{"compound": "V_O + S near the interface of a-SiO2 on a-InGaZnO4 (model 2)", "system": "1.7 Å into the amorphous SiO2 from interface 1", "method": "TASK", "remark": "one site in one model; one charge is only metastable; the same calculation in HSE06 missed its lab check", "thermodynamic transition level ε(+1/0) relative to the valence band maximum of amorphous InGaZnO4 [eV]": -0.14}